crystal	space group	system	method	remark	calculated band-gap energy [eV]
ordered YTe₀.₅Se₀.₅	P6₃/mmc	(112̄0) surface, thickness t = 10.2 Å	HSE06 hybrid DFT	-	0.00
Ta-W-Al compound Ta₅W₄Al	P4/mmm	(110) surface, thickness t = 6.9 Å	HSE06 hybrid DFT	-	0.00
Pd-In-Ga compound Pd₈InGa₂	Immm	(001) surface, thickness t = 18.2 Å	HSEsol	-	0.00
Hf-Ta-Ni compound Hf₃TaNi₂	Fmm2	(110) surface, thickness t = 4.4 Å	HSE06 hybrid DFT	-	0.00
Ca2MgAsSb	Cmc21	(100) surface, 4.4 Å film	HSE12s+SOC	-	0.86
indium zirconium chloride In₂ZrCl₆	C2/m	(001) surface, thickness t = 22.9 Å	SOGGA	doubtful: the cell may not be fully relaxed	2.40
Mg-Ga-Sn compound Mg₄GaSn	P4/mmm	(101) surface, thickness t = 15.2 Å	OFR2	-	0.00
Ru-Rh compound RuRh	P3̄m1	(101̄1) surface, thickness t = 9.0 Å	HISS	-	0.00
hafnium niobium titanium carbide HfNbTi₃C₅	I4mm	(110) surface, thickness t = 6.6 Å	r2SCAN meta-GGA	-	0.00
Ti-Ni compound Ti₅Ni₇	P3̄m1	-	r2SCAN+rVV10	-	0.00
alpha-TeVO₄	P2₁/c	(001) surface, thickness t = 18.1 Å	HSE06 hybrid DFT	-	2.68
ordered Cd₀.₆Zn₀.₄S	C2	(100) surface, thickness t = 13.4 Å	r2SCAN meta-GGA	-	1.52
SrHI	P4/nmm	-	HSE06+D3	-	4.34
Ba2Hf3O8	C2/m	-	DSH	-	7.10
zirconium tantalum silicide ZrTa₂Si₂	P4/mbm	(101) surface, thickness t = 9.3 Å	SOGGA	-	0.00
Co-Au-Sn compound CoAuSn₄	P4/mmm	(101) surface, thickness t = 7.4 Å	r2SCAN meta-GGA	-	0.00